Simulation summary

r2SCAN gives an O atom (bonded to 1 In, 1 Ga and 1 Zn at 1.78 to 2.15 Å) in low-density amorphous InGaZnO4 (5.53 g/cm³) (pristine, quenched model 4) (remark: such values missed their lab check; a learned potential made the glass) a ¹⁷O NMR quadrupolar coupling parameter C_Q of 5.35 MHz and an asymmetry parameter of the nuclear quadrupole interaction of 0.86.

transition-state theory on optB88-vdW//r2SCAN+rVV10 gives the reaction MoCl5 → MoCl4* + Cl* at a full inhibitor layer of benzotriazole (bound by benzotriazole + OH* → C6H4N3* + H2O; 3.6 per nm²), less one molecule per cell, on amorphous Al2O3 with 7.2 OH/nm² (surface cell area 1.11 nm², p = 10 Pa) (remark: not checked against measurements; a product has no bond to the surface, and might desorb; an unconfirmed saddle; one patch of a glass that a learned potential made; other bonds change too; the product can fall back, so it assumes a further step that takes 1 s; the slab has a lower form; with estimated vibrations) a log10(net TOF / s⁻¹) at 250 °C, without competing reactions of 2.9, a log10(net TOF / s⁻¹) at 400 °C, without competing reactions of 0.9 and a log10(net TOF / s⁻¹) at 550 °C, without competing reactions of -1.8.

transition-state theory on rev-vdW-DF2//r2SCAN+rVV10 gives the reaction MoCl5 → MoCl4* + Cl* at a full inhibitor layer of acetone (bound by acetone → C3H5O* + ½ H2; 4.6 per nm²), less one molecule per cell, on clean (110) facet of Mo (surface cell area 1.54 nm², p = 10 Pa) (remark: not checked against measurements; from a constrained structure, not a true saddle; other bonds change too; the inhibitors move aside, over an unknown barrier; with estimated vibrations) an Arrhenius activation energy for reaction from the adsorbed state (400 °C) of 1.13 eV, a log10 of the surface reaction rate constant relative to the adsorbed state, k in s⁻¹, T = 400 °C of 4.7, a log10 of the reverse rate constant in s⁻¹ at 400 °C of 8.7 and a log10(r_fwd / s⁻¹) per site at 400 °C, reverse reaction neglected of 4.0.

r2SCAN gives Al_Si at a Lomer edge dislocation in Si (Fd-3m, no. 227) (Burgers vector 1/2⟨110⟩, line along ⟨110⟩, glide plane (001), core structure: 5/7 ring, one defect per 15.4 Å of line) (remark: this method missed its lab check; the crystal between the cell's cores is strongly sheared) a binding energy to the dislocation in charge state -1 (positive = attractive) of 0.99 eV.

DD-RSH-CAM gives H_O in MgAl2O4 spinel (Fd-3m, no. 227) (remark: this charge state isn't settled) a nearest-neighbor H-Mg distance (charge state +1) of 1.95 Å, an off-center displacement of H (charge state +1) of 0.11 Å, a nearest-neighbor H-Al distance (charge state -1) of 1.77 Å and an off-center displacement of H (charge state -1) of 1.35 Å.

r2SCAN+rVV10 predicts that the reaction WF6 → WF5* + F* (dissociative adsorption) on bare wurtzite ZnO(10-10) (1.34 nm² cell) has a d(W–O) at the TS (bond formed) of 1.81 Å, a d(F–Zn) at the TS (bond formed) of 2.73 Å, a R(W-F) in the transition-state geometry, bond broken of 2.74 Å and a lower bound on the imaginary vibrational wavenumber of the transition state of 96 cm⁻¹.

r2SCAN+rVV10//rev-vdW-DF2 gives the reaction Ta(Cp)* → Ta* + (Cp)* on Si-terminated TaSi2(10-12) (remark: this method puts whole depositions too far uphill) a reaction energy for separately adsorbed reactants and products of 2.64 eV.

transition-state theory on ωB97M-V//r2SCAN+rVV10 gives H2 adsorbed on β-Si3N4(0001) with 6.0 OH and 6.0 NH per nm², carrying the product of O-H* + MoO2Br2 → O-MoO2Br* + HBr (1.50 nm² cell) (remark: not checked against measurements; the reference surface relaxed to a lower form; the slab has a lower form) a log10 of the rate constant for non-dissociative desorption in s⁻¹ at 250 °C of 13.0, a log10 of the rate constant for non-dissociative desorption in s⁻¹ at 350 °C of 13.0 and a log10 of the rate constant for non-dissociative desorption in s⁻¹ at 450 °C of 13.0.

HSE06 gives S_P in zinc-blende InP (F-43m, no. 216) (using elemental reference phases for the atomic chemical potentials) (remark: not checked against measurements) a defect formation energy at mid-gap of -0.71 eV, a thermodynamically stable charge state at EF = E_VBM + Eg/2 of 1 e and a formation energy in the +1 charge state with the Fermi level at the valence band maximum of -1.42 eV.

RPBE-D3//r2SCAN+rVV10 predicts that Ta(NtBu)(NEt2)3 adsorbed on hydroxylated monoclinic HfO2(-111), with 2.3 terminal OH, 2.3 bridging OH and 2.3 H2O per nm² (non-dissociative adsorption, θ = 0.57 nm⁻²) (remark: not checked against measurements) has an adsorption energy (negative if bound) of -1.31 eV.

transition-state theory on optB88-vdW//r2SCAN+rVV10 gives the reaction Ru(cymene)(chd·H)* + H2 → Ru(chd·H)(H2)* + cymene (with further changes of bonds) on methylated amorphous SiO2 (a model of SiOCH), with 2.8 Si-CH3 and 1.4 OH per nm², carrying the product of O-H* + Ru(cymene)(chd) → O-Ru(cymene)(chd·H)* (surface cell area 1.45 nm², p = 10 Pa) (remark: not checked against measurements; a lower path may exist; one patch of a glass that a learned potential made; the slab may have a lower form; with estimated vibrations) a log10 of the surface reaction rate constant relative to the adsorbed state, k in s⁻¹, T = 250 °C of -1.0.

optB88-vdW//rev-vdW-DF2 gives the reaction 3 Rh(CH2CHCH2)(CO)2(g) + 4 SiH3N(CH3)2(g) → Rh3Si4(s) + 3 CH3CHCH2(g) + 4 HN(CH3)2(g) + 6 CO(g) + 5/2 H2(g) (remark: this method missed its lab check, putting depositions too far uphill) a reaction energy (electronic) of -1.95 eV, a ΔrG at 200 °C, pi = 1 bar for every gas of -7.02 eV, a ΔrG at 300 °C, pi = 1 bar for every gas of -8.08 eV and a ΔrG at 400 °C, pi = 1 bar for every gas of -9.13 eV.

harmonic transition-state theory on optB88-vdW//rev-vdW-DF2 gives Si2Cl6* → 2 SiCl3* on the Si-terminated PtSi(011) surface (b < a < c) (remark: the same calculation in rev-vdW-DF2 missed its lab check on barriers; DFT didn't follow the whole path) a log10 of the forward rate constant in s⁻¹ at 200 °C of 7.0, a log10 of the forward rate constant in s⁻¹ at 300 °C of 8.0, a log10 of the forward rate constant in s⁻¹ at 400 °C of 8.6, a log10 of the backward rate constant in site⁻¹ s⁻¹ at 300 °C and unit coverages of -6.5 and a log10 of the reactive sticking coefficient at 300 °C of -3.5.

rev-vdW-DF2 gives NO on an otherwise clean Pt(111) surface (non-dissociative adsorption, θ = 0.94 nm⁻²) (remark: the same calculation in r2SCAN+rVV10 missed its lab check) an adsorption energy (negative if bound) of -2.02 eV.

transition-state theory on ωB97M(2)//PBE0-D3(BJ) with Lindemann falloff predicts that the gas-phase reaction Rh(MeCp)(chd) → Rh(cyclo[CH2CHCHCHCHCH]) + cyclo[C(CH3)CHCH2CHCH] (chd: 1,3-cyclohexadiene) (remark: the same calculation in ωB97M-V missed its lab check on main-group rates; the saddle lies below the separated products; a ground state's spin is unsure) has a log10(k/s⁻¹) at 300 °C and 100 Pa N2 of -15.7.

optB88-vdW//rev-vdW-DF2 predicts that atomic Cl adsorbed on Co/Si-terminated CoSi2(110) (remark: the same calculation in rev-vdW-DF2 missed its lab check) has an adsorption energy E_ads (negative = bound) of -3.34 eV and a formation energy ΔEf with respect to gaseous HCl and H2 of -1.14 eV.

r2SCAN+SOC + Boltzmann transport with a constant mean free path predicts that ScPtGa (Pnma, no. 62) (r²SCAN meta-GGA geometry, axes labelled c, a, b from longest to shortest) (remark: the same calculation in r2SCAN missed its lab check; a component's sign depends on the scattering that is assumed; so anisotropic that a polycrystal's value can lie far from the mean) has an ordinary Hall coefficient R0 at 295 K in a weak field parallel to a (negative for electron-like carriers) of 3.61 ×10⁻¹⁰ m³/C, a normal Hall coefficient at 295 K (low field along b, negative for n-type conduction) of -0.423 ×10⁻¹⁰ m³/C, a normal Hall coefficient at 295 K in a weak magnetic field parallel to c (negative for n-type conduction) of -0.627 ×10⁻¹⁰ m³/C and an ordinary RH at 295 K (low-field limit, directional average, negative if electron-like) of 0.854 ×10⁻¹⁰ m³/C.

r2SCAN predicts that an O atom (bonded to 2 In and 2 Zn at 1.94 to 2.30 Å) in non-crystalline In-Zn oxide of metal composition In:Zn = 5:1 (pristine, quenched model 1) (remark: such values missed their lab check; a learned potential made the glass) has a ¹⁷O NMR quadrupolar coupling parameter C_Q of 1.84 MHz and an asymmetry parameter of the nuclear quadrupole interaction of 0.55.

transition-state theory on RPBE//r2SCAN+rVV10 gives the reaction Cl* + H* → HCl(g) (recombinative desorption) at neighbouring atoms of two dimers in one row (Ge-Cl and Ge-H) on otherwise H-covered Si(001)-2×1, with its top three layers of Ge (in-plane supercell area 2.36 nm²) (remark: r2SCAN+rVV10 missed its lab check on barriers; the saddle may be that of another motion) a log10[k(400 °C)/s⁻¹] of 3.1, a log10[k(600 °C)/s⁻¹] of 5.9, a log10[k(800 °C)/s⁻¹] of 7.6 and a log10[k(1000 °C)/s⁻¹] of 8.8.

LDA predicts that P42/nmc-phase HfO2 with 12.5% Al and 6.25% Ge cation substitution, compensated by vacancies on 3.12% of the O sites (no applied stress, one SQS realization with cell contents Hf26Al4Ge2O62) (remark: not checked against measurements; the tetragonal cell is distorted, and is tetragonal only on average) has a tr(ε∞)/3 of 4.86.

transition-state theory on r2SCAN+rVV10 gives the reaction SiCl2* → SiCl* + Cl* (decomposition of an adsorbed fragment; the group's Cl moves to a surface Ge atom that is bonded to its site) bridging neighbouring atoms of two dimers in one row (Ge and Ge) on otherwise adsorbate-free Ge(001)-(2×1) (in-plane supercell area 2.56 nm²) (remark: this method missed its lab check on barriers) a log10[k(300 °C)/s⁻¹] of 6.8, a log10[k(400 °C)/s⁻¹] of 7.7 and a log10[k(500 °C)/s⁻¹] of 8.3.

vdW-DF2 gives MeNH2 adsorbed on bare W(110) (non-dissociative adsorption, θ = 0.88 nm⁻²) (remark: the same calculation in r2SCAN+rVV10 missed its lab check) an adsorption energy (negative if bound) of -1.07 eV.

HISS gives a near-interfacial (V_O + NH) defect in a-SiO2/a-InGaZnO4 heterostructure model 2 (z = 0.5 Å into amorphous InGaZnO4, with z = 0 at interface 2) (remark: one site in one model; the passivant doesn't stay bonded at the defect; not checked against measurements) a dissociation energy into the defect plus a free NH radical (positive if bound), charge +1 conserved of 5.14 eV.

HSE06 on r2SCAN geometries gives the 78 O atoms in non-crystalline In-Zn oxide of metal composition In:Zn = 1:5 (pristine, quenched model 2) (remark: such values missed their lab check; a learned potential made the glass) an all-site mean magnitude of C_Q (e²qQ/h) for ¹⁷O of 2.41 MHz, a ⟨abs(C_Q)⟩ of ¹⁷O over the 73 sites with 4 metal–O bonds each of 2.40 MHz and a ⟨abs(C_Q)⟩ of ¹⁷O over the 4 sites with 5 metal–O bonds each of 2.07 MHz.